DFT results

Calculations on the Ca<sub>Al</sub>–Si<sub>Al</sub> pair in wurtzite aluminum nitride (space group P6<sub>3</sub>mc) (charge +1, spin 1/2, about C1 symmetry, nucleus: N with 3 Al at 1.90 to 1.94 Å and 1 Ca at 2.22 Å, with the most spin) with DD-PBE0 on HSE06 geometries yield a ¹⁴N isotropic hyperfine coupling constant of 23.2 MHz, a ¹⁴N anisotropic hyperfine constant b (A∥ = a + 2b) of 35.7 MHz, a ¹⁴N nuclear quadrupole coupling constant of 5.10 MHz and an atomic spin population (Voronoi partitioning) of 0.750 electrons.
With PBEsol on HSE06 geometries, we obtain for the B<sub>Si</sub>–Hf<sub>Si</sub> pair in β-silicon nitride (charge 0, spin 1/2, about Cs symmetry, nucleus: N with 1 B at 1.59 Å, 1 Si at 1.76 Å and 1 Hf at 2.04 Å, with the most spin) a ¹⁴N isotropic hyperfine coupling constant of 13.8 MHz, a ¹⁴N anisotropic hyperfine constant b (A∥ = a + 2b) of 24.7 MHz, a ¹⁴N nuclear quadrupole coupling constant of 2.81 MHz and an atomic spin population (Voronoi partitioning) of 0.503 electrons.